HSE06 hybrid DFT gives Ni₂Si [P4/nmm, #129] a calculated E_g of 0.00 eV. When Ni2Si (Pnma) is measured, the band gap is 0 eV (metallic, no gap).